Relaxed structures from a DFT study of HBr adsorbed on GaN(0001), with three Cl for every four top Ga atoms

They can include metastable forms and reference structures, such as a clean host or a free molecule. Learned potentials proposed many of the starting structures, and made any amorphous part.

A slab (BrCl9Ga48H10N48), relaxed in r2SCAN+rVV10 with the first 57 atoms held:
116
Lattice="11.0056 0 0 -5.5028 9.5311 0 0 0 29" pbc="T T F"
H 1.829 0.009 5
H -0.906 1.589 5
H 1.829 3.167 5
H 7.332 3.187 5
H 4.597 4.766 5
H 7.332 6.345 5
H 1.829 6.364 5
H -0.906 7.943 5
H 1.829 9.522 5
N 7.339 0.003 6.02
N 4.586 1.589 5.954
N 10.085 1.589 6.02
N 1.836 3.18 6.02
N 7.339 3.174 6.02
N -0.917 4.766 5.954
N 4.582 4.766 6.02
N -3.667 6.357 6.02
N 1.836 6.351 6.02
N -0.921 7.943 6.02
N 4.586 7.943 5.954
N -3.667 9.528 6.02
Ga 3.708 0.068 6.603
Ga 0.917 1.589 6.639
Ga 6.341 1.589 6.603
Ga 3.708 3.109 6.603
Ga -1.795 3.245 6.603
Ga 0.838 4.766 6.603
Ga 6.42 4.766 6.639
Ga -1.795 6.286 6.603
Ga 3.708 6.422 6.603
Ga 0.917 7.943 6.639
Ga 6.341 7.943 6.603
Ga 3.708 9.463 6.603
N 3.668 0 8.56
N 9.171 0 8.56
N 0.917 1.589 8.56
N 6.42 1.589 8.56
N -1.834 3.177 8.56
N 3.668 3.177 8.56
N 0.917 4.766 8.56
N 6.42 4.766 8.56
N -1.834 6.354 8.56
N 3.668 6.354 8.56
N -4.586 7.943 8.56
N 0.917 7.943 8.56
Ga 1.834 0 9.198
Ga 7.337 0 9.198
Ga -0.917 1.589 9.198
Ga 4.586 1.589 9.198
Ga 1.834 3.177 9.198
Ga 7.337 3.177 9.198
Ga -0.917 4.766 9.198
Ga 4.586 4.766 9.198
Ga -3.668 6.354 9.198
Ga 1.834 6.354 9.198
Ga -0.917 7.943 9.198
Ga 4.586 7.943 9.198
N 1.843 0.002 11.144
N 7.311 0.017 11.128
N 4.575 1.58 11.145
N 10.085 1.58 11.145
N 1.829 3.184 11.146
N 7.364 3.199 11.148
N 4.591 4.733 11.149
N -0.903 4.762 11.143
N 1.862 6.368 11.129
N 7.305 6.366 11.147
N -0.919 7.912 11.127
N 4.582 7.957 11.144
Ga 9.136 0.001 11.78
Ga 0.917 1.588 11.779
Ga 6.411 1.626 11.774
Ga -1.804 3.179 11.819
Ga 3.655 3.151 11.821
Ga 0.935 4.795 11.781
Ga 6.42 4.765 11.817
Ga -1.862 6.327 11.771
Ga 3.706 6.345 11.776
Ga 0.917 7.943 11.753
Ga 6.404 7.969 11.817
Ga -1.818 9.501 11.78
N 9.062 0.014 13.725
N 0.917 1.587 13.706
N 6.394 1.675 13.702
N 0.983 4.852 13.727
N -1.896 6.288 13.698
N 3.758 6.337 13.707
N 0.915 7.943 13.679
N -1.792 9.431 13.725
N 3.631 3.106 13.796
N -1.751 3.18 13.79
N 6.42 4.764 13.768
N 6.378 8.013 13.786
Ga 7.222 0.04 14.335
Ga 1.925 6.433 14.337
Ga -0.897 7.823 14.334
Ga 1.869 0.042 14.393
Ga 4.571 1.496 14.444
Ga 10.109 1.536 14.396
Ga 1.777 3.184 14.393
Ga 7.385 3.204 14.408
Ga 4.588 4.715 14.404
Ga -0.833 4.798 14.444
Ga 7.291 6.381 14.401
Ga 4.52 8.007 14.446
Cl 5.985 0.347 16.254
Cl 10.457 0.284 16.288
Cl 2.755 0.957 16.295
Cl 0.54 3.486 16.294
Cl -0.553 6.595 16.253
Cl 2.78 7.336 16.259
Cl 7.825 3.233 16.534
Cl 4.393 4.316 16.542
Cl 7.053 6.752 16.527
H 4.828 6.123 18.376
Br 4.724 7.067 19.438

A slab (BrCl9Ga48H10N48), relaxed in r2SCAN+rVV10 with the first 57 atoms held:
116
Lattice="11.0056 0 0 -5.5028 9.5311 0 0 0 29" pbc="T T F"
H 1.829 0.009 5
H -0.906 1.589 5
H 1.829 3.167 5
H 7.332 3.187 5
H 4.597 4.766 5
H 7.332 6.345 5
H 1.829 6.364 5
H -0.906 7.943 5
H 1.829 9.522 5
N 7.339 0.003 6.02
N 4.586 1.589 5.954
N 10.085 1.589 6.02
N 1.836 3.18 6.02
N 7.339 3.174 6.02
N -0.917 4.766 5.954
N 4.582 4.766 6.02
N -3.667 6.357 6.02
N 1.836 6.351 6.02
N -0.921 7.943 6.02
N 4.586 7.943 5.954
N -3.667 9.528 6.02
Ga 3.708 0.068 6.603
Ga 0.917 1.589 6.639
Ga 6.341 1.589 6.603
Ga 3.708 3.109 6.603
Ga -1.795 3.245 6.603
Ga 0.838 4.766 6.603
Ga 6.42 4.766 6.639
Ga -1.795 6.286 6.603
Ga 3.708 6.422 6.603
Ga 0.917 7.943 6.639
Ga 6.341 7.943 6.603
Ga 3.708 9.463 6.603
N 3.668 0 8.56
N 9.171 0 8.56
N 0.917 1.589 8.56
N 6.42 1.589 8.56
N -1.834 3.177 8.56
N 3.668 3.177 8.56
N 0.917 4.766 8.56
N 6.42 4.766 8.56
N -1.834 6.354 8.56
N 3.668 6.354 8.56
N -4.586 7.943 8.56
N 0.917 7.943 8.56
Ga 1.834 0 9.198
Ga 7.337 0 9.198
Ga -0.917 1.589 9.198
Ga 4.586 1.589 9.198
Ga 1.834 3.177 9.198
Ga 7.337 3.177 9.198
Ga -0.917 4.766 9.198
Ga 4.586 4.766 9.198
Ga -3.668 6.354 9.198
Ga 1.834 6.354 9.198
Ga -0.917 7.943 9.198
Ga 4.586 7.943 9.198
N 1.844 0.002 11.145
N 7.311 0.017 11.129
N 4.576 1.579 11.144
N 10.085 1.58 11.145
N 1.828 3.185 11.145
N 7.364 3.199 11.148
N 4.591 4.732 11.148
N -0.903 4.762 11.144
N 1.862 6.368 11.129
N 7.305 6.367 11.148
N -0.919 7.912 11.129
N 4.582 7.956 11.144
Ga 9.137 0 11.78
Ga 0.917 1.589 11.779
Ga 6.411 1.626 11.774
Ga 3.654 3.15 11.818
Ga -1.803 3.179 11.818
Ga 0.935 4.796 11.78
Ga 6.42 4.766 11.816
Ga -1.862 6.328 11.774
Ga 3.706 6.343 11.773
Ga 0.917 7.943 11.754
Ga 6.403 7.969 11.819
Ga -1.817 9.501 11.78
N 9.063 0.013 13.725
N 0.917 1.589 13.705
N 6.394 1.677 13.702
N 0.982 4.854 13.725
N -1.897 6.288 13.703
N 3.757 6.333 13.702
N 0.917 7.943 13.682
N -1.791 9.431 13.725
N 3.629 3.104 13.789
N -1.751 3.18 13.789
N 6.42 4.766 13.767
N 6.376 8.014 13.79
Ga 7.223 0.042 14.336
Ga 1.927 6.432 14.336
Ga -0.896 7.824 14.336
Ga 1.87 0.044 14.392
Ga 4.57 1.499 14.446
Ga 10.108 1.536 14.392
Ga 1.778 3.187 14.392
Ga 7.385 3.206 14.403
Ga 4.587 4.71 14.403
Ga -0.831 4.797 14.445
Ga 7.289 6.381 14.403
Ga 4.515 8.001 14.445
Cl 10.452 0.317 16.295
Cl 5.997 0.353 16.257
Cl 2.756 0.952 16.295
Cl 0.551 3.502 16.295
Cl -0.55 6.608 16.257
Cl 2.812 7.341 16.256
Cl 7.836 3.241 16.531
Cl 4.395 4.303 16.531
Cl 7.035 6.753 16.532
H 6.452 4.77 18.435
Br 6.416 4.761 19.857
